compound	space group	system	theory	remark	result
Ge (germanium)	-	phosphorus-phosphorus pair (P_Ge–P_Ge), at the measured lattice, charge 0, atom: Ge with 1 P at 2.33 Å and 3 Ge at 2.42 to 2.47 Å, 2.3 Å from the defect	PBEsol ΔSCF on r2SCAN geometries	such values missed their lab check; one k-point can split like atoms by about 0.3 eV	EB(Ge 2p) − EB(Ge 2p, perfect crystal) 0.17 eV
a-SiO2 (4.1 OH/nm²)	-	band of the O-H stretch of hydrogen-bonded OH bonded to Si (the higher in wavenumber of 2 such; 2 modes per cell), 1.5 nm² surface cell	GGA-PBEsol	not checked against measurements; one small patch, and a learned potential made the glass	infrared band strength per cell for out-of-plane polarisation 24 km/mol
gaseous TiClBr⁻	-	quartet, anion of: bromochlorotitanium	ωB97X-D3(BJ)	a ground state's spin is unsure; the ion may have a lower form	harmonic normal-mode frequency no. 1 of 4 counted from the lowest 22 cm-1; harmonic normal-mode frequency no. 2 of 4 counted from the lowest 27 cm-1; harmonic normal-mode frequency no. 3 of 4 counted from the lowest 198 cm-1; harmonic normal-mode frequency no. 4 of 4 counted from the lowest 351 cm-1
amorphous In-Ga-Zn oxide (In:Ga:Zn = 10:1:1)	-	In atom (bonded to 5 O at 2.10 to 2.18 Å) (the 2nd highest in coupling of 3 such), defect-free, quenched sample 2	r2SCAN with semicore states	such values missed their lab check, which had only other elements; a learned potential made the glass	¹¹⁵In NMR quadrupolar coupling parameter C_Q 182 MHz
bare TiN (100) substrate	-	C atom (bonded to 3 H and C) of intact adsorbed BuOH, surface coverage 0.86 nm⁻²	r2SCAN ΔSCF on r2SCAN+rVV10 geometries	its lab check passed, but had no case like this; the hole is probably overscreened in this small cell	C 1s core-level binding energy relative to EF (calibrated against one experimental peak) 286.28 eV
LaAg2Si2	I4/mmm, no. 139	r2SCAN-optimized geometry	LAK + Boltzmann transport with a constant mean free path	the same calculation in r2SCAN missed its lab check	apparent Hall density at T = 295 K based on the magnitude of the average RH 1.75 ×10²² cm⁻³; Hall-effect mobility at 295 K per nm of carrier mean free path 1.71 cm²/Vs
bare Ru(0001)	-	inhibitor layer of hexamethyldisilazane (bound by SiMe3(NHSiMe3) → Si2C6H18N* + ½ H2), 1.57 nm² cell	RPBE//r2SCAN+rVV10	r2SCAN+rVV10 missed its lab check on layers' densities and losses	differential adsorption reaction energy per molecule, 0 → 0.6 molecules/nm² (negative = exothermic) 1.08 eV; differential adsorption reaction energy per molecule, 0.6 → 1.3 molecules/nm² (negative = exothermic) 0.99 eV; differential adsorption reaction energy per molecule, 1.3 → 1.9 molecules/nm² (negative = exothermic) 1.48 eV
amorphous Ga-Zn oxide (Ga:Zn = 5:1)	-	O atom (bonded to 3 Ga at 1.84 to 1.94 Å), defect-free, quenched sample 2	LAK on r2SCAN geometries	such values missed their lab check; a learned potential made the glass	nuclear quadrupole coupling constant C_Q of ¹⁷O 4.01 MHz